First-principles data

BEEF-vdW gives As4Be2GeSi (I-4) an atomic volume of 20.0 Å³/atom.

PET-OMat-S (machine-learned potential) predicts that Cd3STe3Zn (R3m) has an atomic volume of 31.9 Å³/atom.